{"formula": "ordered Sn0.75Ge0.25", "sg": "P-4m2", "xc": "DFT (r2SCAN)", "remark": "metallic, and in good metals electrons carry most of the heat", "Wiedemann-Franz electronic thermal conductivity κel at 300 K in PBEsol with spin-orbit coupling [W m-1 K-1]": 32, "Pugh's ductility index (B/G)": 1.63, "longitudinal wave velocity [km s⁻¹]": 3.95, "vt [km s⁻¹]": 2.29, "Debye sound velocity vD [km s⁻¹]": 2.55, "Debye temperature θD [K]": 239, "theoretical minimum κL [W m-1 K-1]": 0.47}
{"formula": "Ba-Ir-Cu compound BaIrCu2", "sg": "R3m", "xc": "DFT (r2SCAN)", "Vzz(Ba) [×10²¹ V/m²]": -14.5, "(Vxx − Vyy)/Vzz at the Ba site": 0.00, "absolute value of the nuclear quadrupole coupling constant of barium [MHz]": 82.6, "highest pure quadrupole resonance frequency of barium [MHz]": 41.3}
{"formula": "CaSn4Se5", "sg": "Immm", "xc": "r2SCAN+rVV10", "Sn 5s orbital occupancy per atom": 1.9, "DOS-weighted average of E − E_VBM over occupied Sn 5s states [eV]": -6.42, "Sn 5p orbital occupancy per atom": 1.7, "Se 4p orbital occupancy per atom": 4.7, "DOS-weighted average of E − E_VBM over occupied Se 4p states [eV]": -3.52}
{"formula": "Sc-Mg-Zr compound Sc2Mg5Zr", "sg": "Amm2", "xc": "DFT (r2SCAN)", "partial DOS of Sc 3d states at EF per eV and Sc atom": 1.01, "partial DOS of Zr 4d states at EF per eV and Zr atom": 1.19}
{"formula": "Ca-In-Ga compound Ca7In2Ga", "sg": "C2/c", "xc": "DFT (r2SCAN)", "net magnetization [T]": 0.032, "spin polarization P at the Fermi energy [%]": -63}
{"formula": "ordered Ba0.75Sr0.25Pt2", "sg": "R3m", "xc": "DFT (r2SCAN)", "bulk modulus [GPa]": 119}
{"formula": "Nb2W3Mo2", "sg": "C2/m", "xc": "DFT (r2SCAN)", "G-modulus [GPa]": 113, "Young's modulus E [GPa]": 296, "lateral contraction ratio ν": 0.31, "density [g cm⁻³]": 13.5, "bulk modulus [GPa]": 262, "universal anisotropy index (5G_V/GR + KV/KR − 6)": 0.22}
{"formula": "Mg-W-Pt compound Mg2WPt9", "sg": "P4/mmm", "xc": "DFT (r2SCAN)", "absorption cross section per particle volume (C_abs/V) for a small sphere immersed in water, 400 to 700 nm [μm²/μm³]": 9.6, "absorption cross section per particle volume (C_abs/V) for a small sphere immersed in water, 700 to 1350 nm [μm²/μm³]": 2.9}
{"formula": "francium lutetium fluoride (FrLu3F10)", "sg": "P3m1", "xc": "DFT (r2SCAN)", "average Bader charge of Fr [e]": 0.96, "average Bader charge of Lu [e]": 2.38, "average Bader charge of F [e]": -0.81}
{"formula": "cesium cadmium gold sulfide (CsCdAuS2)", "sg": "Cmme", "xc": "r2SCAN+rVV10", "average Bader charge of Cs [e]": 0.83, "average Bader charge of Cd [e]": 0.89, "average Bader charge of Au [e]": 0.00, "average Bader charge of S [e]": -0.86}
{"formula": "Mn-Co-Zn compound MnCoZn", "sg": "I4mm", "xc": "DFT (r2SCAN)", "absolute value of the nuclear quadrupole coupling constant of cobalt [MHz]": 12.7, "highest pure quadrupole resonance frequency of cobalt [MHz]": 2.73, "Vzz(Zn) [×10²¹ V/m²]": -1.98, "(Vxx − Vyy)/Vzz at the Zn site": 0.00, "absolute value of the nuclear quadrupole coupling constant of zinc [MHz]": 5.84, "highest pure quadrupole resonance frequency of zinc [MHz]": 1.75}
{"formula": "lanthanum gold oxide (La3AuO6)", "sg": "P2/m", "xc": "DFT (r2SCAN)", "electron density-of-states effective mass [mₑ]": 1.7, "effective DOS Nc (T = 300 K) [cm^-3]": 5.6e+19, "energy separation between the two lowest conduction bands [eV]": 2.42, "hole effective mass mh* [mₑ]": 2.0, "effective hole mass for density of states calculations [mₑ]": 4.0, "300 K effective density of valence-band states NV [cm^-3]": 2e+20}